SrRuO3/t-PbTiO3 (P4mm)/SrRuO3 (001) junction with RuO2-terminated electrodes at zero bias (short circuit), 21 cation layers, PbO-terminated, cubic perovskite SrRuO3 strained to match the film, abrupt interfaces, single domain by PBEsol with a finer k-mesh on r2SCAN+rVV10 geometries (remark: the same calculation in HSE06 missed its lab check; carriers spilled into the film in r2SCAN+rVV10, so barriers and fields reflect a pinned band edge, not the interface) → electron barrier height for polarization directed away from the interface 1.04 eV, Φn (P pointing toward the interface) -0.10 eV, hole Schottky barrier height with polarization pointing away from the interface 0.61 eV, p-type SBH (polarization into the interface) 1.76 eV
SrRuO3/t-BaTiO3 (P4mm)/SrRuO3 (001) junction with SrO-terminated electrodes at zero bias (short circuit), film: 17 cation layers, termination: TiO2, biaxial strain: -0.6%, electrodes: SrRuO3 (cubic perovskite) strained to the film, model: abrupt single-domain by HSE06 band edges on the r2SCAN+rVV10 line-up (remark: this method missed its lab check; sensitive to spin) → electron barrier height for polarization directed away from the interface 1.59 eV, Φn (P pointing toward the interface) 0.70 eV, hole Schottky barrier height with polarization pointing away from the interface 1.74 eV, p-type SBH (polarization into the interface) 2.64 eV
m-phase (P21/c) HfO2(001) capacitor with W(110) top and bottom electrodes shorted together, 8 cation planes thick, clamped to the polar phase's lattice, twofold axis a along the polar phase's long axis, bcc W strained to fit the film, abrupt single-domain model by TASK on r2SCAN+rVV10 geometries (remark: the same calculation in HSE06 missed its lab check) → (φn,top + φn,bottom)/2 1.78 eV, EF − E_VBM (mean of both interfaces) 3.67 eV
TaC/Al0.75Sc0.25N/TaC stack in short circuit ((0001)-oriented wurtzite film, Ta-terminated (111) electrodes), 8 cation layers, ordered alloy whose minority cations form zigzag chains, rocksalt TaC pseudomorphic to the film, single ferroelectric domain, abrupt junctions by spin-polarized r2SCAN+rVV10 on geometries relaxed without spin (remark: the same calculation in HSE06 missed its lab check) → electron barrier height for polarization directed away from the interface 1.64 eV, Φn (P pointing toward the interface) 0.72 eV, hole Schottky barrier height with polarization pointing away from the interface 2.34 eV, p-type SBH (polarization into the interface) 3.26 eV
ferroelectric o-phase (Pca21) Hf0.5Zr0.5O2 (001) layer between two grounded Mo (110) contacts, 8 cation planes thick, ordered alloy, bcc Mo strained to fit the film, abrupt single-domain model, polarization counted from cubic fluorite, with 1/2 O removed and 1/2 N added for each outermost cation at its top interface, polarized away from the top interface by LDA on r2SCAN+rVV10 geometries (remark: the same calculation in HSE06 missed its lab check) → electron barrier height for polarization directed away from the interface 1.23 eV, Φn (P pointing toward the interface) 1.15 eV, hole Schottky barrier height with polarization pointing away from the interface 2.76 eV, p-type SBH (polarization into the interface) 2.84 eV
short-circuited Cu(111)/wurtzite Al0.75Sc0.25N(0001)/Cu(111) capacitor, 8-cation-layer monodomain film, zigzag-chain ordering of the minority cation, abrupt interfaces, face-centered cubic copper strained to match by HSE06 band edges on the r2SCAN+rVV10 line-up (remark: this method missed its lab check) → electron barrier height for polarization directed away from the interface 2.46 eV, Φn (P pointing toward the interface) 2.53 eV, hole Schottky barrier height with polarization pointing away from the interface 2.57 eV, p-type SBH (polarization into the interface) 2.50 eV
short-circuited Al(111)/wurtzite Al0.67Sc0.33N(0001)/Al(111) capacitor, 12-cation-layer monodomain film, zigzag-chain ordering of the minority cation, abrupt interfaces, face-centered cubic aluminum strained to match by PBEsol with a finer k-mesh on r2SCAN+rVV10 geometries (remark: the same calculation in HSE06 missed its lab check; an electrode reconstructed) → electron barrier height for polarization directed away from the interface 0.66 eV, Φn (P pointing toward the interface) 0.84 eV, hole Schottky barrier height with polarization pointing away from the interface 2.18 eV, p-type SBH (polarization into the interface) 2.00 eV
short-circuited Pt(111)/wurtzite Al0.67Sc0.33N(0001)/Pt(111) capacitor, 8 cation planes thick, ordered alloy with zigzag chains of the rarer cation, fcc Pt strained to fit the film, abrupt single-domain model, with 2/3 N added for each outermost cation at its top interface, polarized toward the top interface by spin-polarized r2SCAN+rVV10 on geometries relaxed without spin (remark: the same calculation in HSE06 missed its lab check) → electron barrier height for polarization directed away from the interface 1.81 eV, Φn (P pointing toward the interface) 2.22 eV, hole Schottky barrier height with polarization pointing away from the interface 1.48 eV, p-type SBH (polarization into the interface) 1.08 eV
short-circuited Cu(110)/wurtzite AlN(0001)/Cu(110) capacitor, thickness = 8 cation planes, misfit strain applied to the fcc Cu electrodes, abrupt interfaces and a single domain assumed by LDA on r2SCAN+rVV10 geometries (remark: the same calculation in HSE06 missed its lab check) → electron barrier height for polarization directed away from the interface 3.33 eV, Φn (P pointing toward the interface) 2.19 eV, hole Schottky barrier height with polarization pointing away from the interface 0.95 eV, p-type SBH (polarization into the interface) 2.09 eV
ferroelectric o-phase (Pca21) ZrO2 (001) layer between two grounded Pd (111) contacts, sharp-interface monodomain model, 8 cation planes, fcc Pd strained to the film's in-plane cell, cubic fluorite reference for P by PBEsol with a finer k-mesh on r2SCAN+rVV10 geometries (remark: the same calculation in HSE06 missed its lab check; the electrode is strained by up to 5.9%) → electron barrier height for polarization directed away from the interface 2.01 eV, Φn (P pointing toward the interface) 2.31 eV, hole Schottky barrier height with polarization pointing away from the interface 1.82 eV, p-type SBH (polarization into the interface) 1.52 eV
a shorted capacitor of monoclinic (P21/c) ZrO2 (001) between Ru(0001) electrodes, 8 cation planes thick, clamped to the polar phase's lattice, twofold axis a along the polar phase's long axis, hcp Ru strained to fit the film, abrupt single-domain model by r2SCAN+rVV10 (remark: the same calculation in HSE06 missed its lab check; the electrode is strained by up to 5.5%) → (φn,top + φn,bottom)/2 1.13 eV, EF − E_VBM (mean of both interfaces) 3.06 eV
ferroelectric o-phase (Pca21) Hf0.5Zr0.5O2 (001) layer between two grounded W (110) contacts, 8 cation planes thick, ordered alloy, bcc W strained to fit the film, abrupt single-domain model, polarization counted from cubic fluorite, with Ta in place of all the outermost cations and 1/2 O added for each outermost cation at its top interface, polarized toward the top interface by PBEsol on r2SCAN+rVV10 geometries (remark: the same calculation in HSE06 missed its lab check) → electron barrier height for polarization directed away from the interface 1.31 eV, Φn (P pointing toward the interface) 1.00 eV, hole Schottky barrier height with polarization pointing away from the interface 2.73 eV, p-type SBH (polarization into the interface) 3.04 eV
ZrN/Al0.75Sc0.25N/ZrN stack in short circuit ((0001)-oriented wurtzite film, Zr-terminated (111) electrodes), 8 cation layers, ordered alloy whose minority cations form zigzag chains, rocksalt ZrN pseudomorphic to the film, single ferroelectric domain, abrupt junctions by PBEsol on r2SCAN+rVV10 geometries (remark: the same calculation in HSE06 missed its lab check; a band edge is near the Fermi level in r2SCAN+rVV10, so carriers may spill into the film) → electron barrier height for polarization directed away from the interface 0.17 eV, Φn (P pointing toward the interface) 1.21 eV, hole Schottky barrier height with polarization pointing away from the interface 3.52 eV, p-type SBH (polarization into the interface) 2.48 eV
IrO2/AlN/IrO2 stack in short circuit ((0001)-oriented wurtzite film, O-terminated (101) electrodes), monodomain film of 8 cation layers, rutile IrO2 electrodes strained to the film lattice by HSE06 band edges on the r2SCAN+rVV10 line-up (remark: this method missed its lab check; an electrode reconstructed; an interface reacted) → electron barrier height for polarization directed away from the interface 3.55 eV, Φn (P pointing toward the interface) 3.13 eV, hole Schottky barrier height with polarization pointing away from the interface 2.11 eV, p-type SBH (polarization into the interface) 2.52 eV
TiB2(0001)/w-AlN(0001)/TiB2(0001) junction in short circuit with B termination of both electrodes, idealized single-domain stack with sharp interfaces, film of 8 cation planes, its in-plane lattice imposed on TiB2 (AlB2 prototype) by self-consistent HSE06 on r2SCAN+rVV10 geometries (remark: the same calculation in HSE06 missed its lab check; a hybrid is unreliable in the metal) → electron barrier height for polarization directed away from the interface 2.30 eV, Φn (P pointing toward the interface) 3.43 eV, hole Schottky barrier height with polarization pointing away from the interface 3.40 eV, p-type SBH (polarization into the interface) 2.27 eV
a shorted capacitor of polar (Pca21) Hf0.5Zr0.5O2 (111) between Ru(0001) electrodes, 6 cation planes thick, ordered alloy, hcp Ru strained to fit the film, abrupt single-domain model, polarization counted from cubic fluorite, with 1/2 O added and 1/2 H added for each outermost cation at its top interface, polarized toward the top interface by TASK on r2SCAN+rVV10 geometries (remark: the same calculation in HSE06 missed its lab check; the film became distorted at an interface) → electron barrier height for polarization directed away from the interface 2.37 eV, Φn (P pointing toward the interface) 3.08 eV, hole Schottky barrier height with polarization pointing away from the interface 3.01 eV, p-type SBH (polarization into the interface) 2.30 eV
HfN/GaN/HfN stack in short circuit ((0001)-oriented wurtzite film, Hf-terminated (111) electrodes), single-domain film of 8 cation layers, rocksalt HfN strained to the film lattice by PBEsol on r2SCAN+rVV10 geometries (remark: the same calculation in HSE06 missed its lab check; an interface reacted; a band edge is near the Fermi level in r2SCAN+rVV10, so carriers may spill into the film; in GaN, electron barriers came out too high and hole barriers too low) → electron barrier height for polarization directed away from the interface 0.99 eV, Φn (P pointing toward the interface) -0.12 eV, hole Schottky barrier height with polarization pointing away from the interface 0.94 eV, p-type SBH (polarization into the interface) 2.06 eV
short-circuited NiSi2/o-HfO2/NiSi2 heterostructure (polar Pca2_1 phase, Si-terminated electrodes, all layers (111)-oriented), film thickness 6 cation planes, fluorite-structured NiSi2 strained in-plane to match the film, atomically sharp interfaces, single-domain state, P measured from cubic fluorite by PBEsol on r2SCAN+rVV10 geometries (remark: the same calculation in HSE06 missed its lab check; the electrode is strained by up to 6.5%) → electron barrier height for polarization directed away from the interface 1.04 eV, Φn (P pointing toward the interface) 1.46 eV, hole Schottky barrier height with polarization pointing away from the interface 3.36 eV, p-type SBH (polarization into the interface) 2.94 eV
a shorted capacitor of wurtzite Al0.67Sc0.33N (0001) between Ti-ended TiN(111) electrodes, 8 cation planes thick, ordered alloy with zigzag chains of the rarer cation, at +1% biaxial strain, rock-salt TiN strained to fit the film, abrupt single-domain model by TASK on r2SCAN+rVV10 geometries (remark: the same calculation in HSE06 missed its lab check) → electron barrier height for polarization directed away from the interface 0.84 eV, Φn (P pointing toward the interface) 1.99 eV, hole Schottky barrier height with polarization pointing away from the interface 3.09 eV, p-type SBH (polarization into the interface) 1.95 eV
shorted capacitor of wurtzite Al0.67Sc0.33N (0001) on Ti-ended TiN(111) and under Ru(0001), 8 cation planes thick, ordered alloy with zigzag chains of the rarer cation, rock-salt TiN and hcp Ru strained to fit the film, abrupt single-domain model, polarized toward the top interface by RPBE on r2SCAN+rVV10 geometries (remark: the same calculation in HSE06 missed its lab check; the bottom electrode is strained by up to 5.6%) → electron barrier height for polarization directed away from the interface 0.60 eV, Φn (P pointing toward the interface) 1.47 eV, hole Schottky barrier height with polarization pointing away from the interface 2.42 eV, p-type SBH (polarization into the interface) 1.55 eV
a shorted capacitor of polar (Pca21) HfO2 (001) between Mo(110) electrodes, 6 cation planes thick, bcc Mo strained to fit the film, abrupt single-domain model, polarization counted from cubic fluorite by r2SCAN+rVV10 (remark: the same calculation in HSE06 missed its lab check; the film is so thin that its interfaces distort its middle) → electron barrier height for polarization directed away from the interface 1.99 eV, Φn (P pointing toward the interface) 2.18 eV, hole Schottky barrier height with polarization pointing away from the interface 3.03 eV, p-type SBH (polarization into the interface) 2.84 eV
TaN/Al0.75Sc0.25N/TaN stack in short circuit ((0001)-oriented wurtzite film, N-terminated (111) electrodes), 8 cation layers, ordered alloy whose minority cations form zigzag chains, rocksalt TaN pseudomorphic to the film, single ferroelectric domain, abrupt junctions by PBEsol on r2SCAN+rVV10 geometries (remark: the same calculation in HSE06 missed its lab check; an electrode reconstructed) → electron barrier height for polarization directed away from the interface 1.56 eV, Φn (P pointing toward the interface) 1.94 eV, hole Schottky barrier height with polarization pointing away from the interface 2.15 eV, p-type SBH (polarization into the interface) 1.77 eV
shorted MIM structure with rhodium-terminated RhAl(001) plates and a (001)-oriented P4mm BaTiO3 insulator, 17 cation planes with TiO2 outermost, RhAl (structure type CsCl) strained to the film's in-plane cell, sharp-interface monodomain model by PBEsol on r2SCAN+rVV10 geometries (remark: the same calculation in HSE06 missed its lab check; the electrode is strained by up to 5.7%; carriers spilled into the film in r2SCAN+rVV10, so barriers and fields reflect a pinned band edge, not the interface) → electron barrier height for polarization directed away from the interface 0.17 eV, Φn (P pointing toward the interface) -0.27 eV, hole Schottky barrier height with polarization pointing away from the interface 1.64 eV, p-type SBH (polarization into the interface) 2.08 eV
short-circuited Pt(110)/wurtzite AlN(0001)/Pt(110) capacitor, thickness = 8 cation planes, misfit strain applied to the fcc Pt electrodes, abrupt interfaces and a single domain assumed by PBEsol with a finer k-mesh on r2SCAN+rVV10 geometries (remark: the same calculation in HSE06 missed its lab check; an electrode reconstructed) → electron barrier height for polarization directed away from the interface 3.02 eV, Φn (P pointing toward the interface) 2.90 eV, hole Schottky barrier height with polarization pointing away from the interface 1.19 eV, p-type SBH (polarization into the interface) 1.32 eV
SrIrO3/t-PbTiO3 (P4mm)/SrIrO3 (001) junction with IrO2-terminated electrodes at zero bias (short circuit), 17 cation layers, PbO-terminated, cubic perovskite SrIrO3 strained to match the film, abrupt interfaces, single domain by TASK on r2SCAN+rVV10 geometries (remark: the same calculation in HSE06 missed its lab check; a band edge is near the Fermi level in r2SCAN+rVV10, so carriers may spill into the film) → electron barrier height for polarization directed away from the interface 1.55 eV, Φn (P pointing toward the interface) 0.31 eV, hole Schottky barrier height with polarization pointing away from the interface 0.96 eV, p-type SBH (polarization into the interface) 2.20 eV
tetragonal (P4mm) PbTiO3(001) sandwiched between short-circuited Pt(001) electrodes, 17 cation planes thick, ending in PbO, fcc Pt strained to fit the film, abrupt single-domain model, with La in place of all the outermost cations at its top interface, polarized toward the top interface by PBEsol on r2SCAN+rVV10 geometries (remark: the same calculation in HSE06 missed its lab check; carriers spilled into the film in r2SCAN+rVV10, so barriers and fields reflect a pinned band edge, not the interface) → electron barrier height for polarization directed away from the interface 0.93 eV, Φn (P pointing toward the interface) -0.41 eV, hole Schottky barrier height with polarization pointing away from the interface 0.68 eV, p-type SBH (polarization into the interface) 2.02 eV
ferroelectric Pca2_1 Hf0.5Zr0.5O2(001) film sandwiched between B-terminated TiB2(0001) electrodes under short-circuit conditions, 8 cation layers thick, ordered alloy, AlB2-type TiB2 strained to match the film, abrupt interfaces, single domain, polarization relative to cubic fluorite by r2SCAN+rVV10 (remark: the same calculation in HSE06 missed its lab check) → electron barrier height for polarization directed away from the interface 2.10 eV, Φn (P pointing toward the interface) 2.73 eV, hole Schottky barrier height with polarization pointing away from the interface 2.57 eV, p-type SBH (polarization into the interface) 1.93 eV
SrNbO3/t-KNbO3 (P4mm)/SrNbO3 (001) junction with NbO2-terminated electrodes at zero bias (short circuit), 17 cation planes thick, ending in KO, cubic perovskite SrNbO3 strained to fit the film, abrupt single-domain model, polarity named as it started by HSE06 band edges on the r2SCAN+rVV10 line-up (remark: this method missed its lab check; the film lost most of its polarization as it relaxed; sensitive to the k-mesh; carriers spilled into the film in r2SCAN+rVV10, so barriers and fields reflect a pinned band edge, not the interface; rough, as the potential in the film isn't linear) → electron barrier height for polarization directed away from the interface -0.23 eV, Φn (P pointing toward the interface) -0.22 eV, hole Schottky barrier height with polarization pointing away from the interface 3.11 eV, p-type SBH (polarization into the interface) 3.10 eV
tetragonal (P4mm) KNbO3(001) sandwiched between short-circuited Rh(001) electrodes, 17 cation planes thick, ending in NbO2, fcc Rh strained to fit the film, abrupt single-domain model by PBEsol with a finer k-mesh on r2SCAN+rVV10 geometries (remark: the same calculation in HSE06 missed its lab check; sensitive to the k-mesh; carriers spilled into the film in r2SCAN+rVV10, so barriers and fields reflect a pinned band edge, not the interface) → electron barrier height for polarization directed away from the interface 0.10 eV, Φn (P pointing toward the interface) -0.37 eV, hole Schottky barrier height with polarization pointing away from the interface 1.45 eV, p-type SBH (polarization into the interface) 1.91 eV
TaN/Al0.67Sc0.33N/TaN stack in short circuit ((0001)-oriented wurtzite film, Ta-terminated (111) electrodes), 8 cation layers, ordered alloy whose minority cations form zigzag chains, rocksalt TaN pseudomorphic to the film, single ferroelectric domain, abrupt junctions by RPBE on r2SCAN+rVV10 geometries (remark: the same calculation in HSE06 missed its lab check; the electrode is strained by up to 5.4%; a band edge is near the Fermi level in r2SCAN+rVV10, so carriers may spill into the film) → electron barrier height for polarization directed away from the interface 0.69 eV, Φn (P pointing toward the interface) 0.02 eV, hole Schottky barrier height with polarization pointing away from the interface 2.04 eV, p-type SBH (polarization into the interface) 2.72 eV
a shorted capacitor of wurtzite AlN (0001) between W(110) electrodes, 12 cation planes thick, bcc W strained to fit the film, abrupt single-domain model by PBEsol with a finer k-mesh on r2SCAN+rVV10 geometries (remark: the same calculation in HSE06 missed its lab check) → electron barrier height for polarization directed away from the interface 1.72 eV, Φn (P pointing toward the interface) 2.45 eV, hole Schottky barrier height with polarization pointing away from the interface 2.52 eV, p-type SBH (polarization into the interface) 1.78 eV
shorted TiN/PbTiO3/TiN ferroelectric capacitor (tetragonal P4mm film, all layers (001)-oriented), 17 cation planes thick, ending in TiO2, rock-salt TiN strained to fit the film, abrupt single-domain model by PBEsol on r2SCAN+rVV10 geometries (remark: the same calculation in HSE06 missed its lab check; the electrode is strained by up to 8.1%; sensitive to the k-mesh; carriers spilled into the film in r2SCAN+rVV10, so barriers and fields reflect a pinned band edge, not the interface) → electron barrier height for polarization directed away from the interface -0.02 eV, Φn (P pointing toward the interface) -0.46 eV, hole Schottky barrier height with polarization pointing away from the interface 1.62 eV, p-type SBH (polarization into the interface) 2.05 eV